DFT results

Within rev-vdW-DF2, a bilayer of GaSe-type GaInSe2 (Se-In-Ga-Se from the bottom) on GaSe-type GaInSe2 (Se-Ga-In-Se from the bottom) sliding from AbbA BccB to AbbA CaaC stacking (stacking notation starts at the bottom, capitals mark anions) (remark: not checked against measurements; sensitive to the choice of valence shells) is found to have a shear-type domain boundary energy (Frenkel-Kontorova) of 0.617 eV/nm, an EDW (tensile wall, FK model) of 1.006 eV/nm and a domain wall width w_tensile (FK model) of 6.29 nm.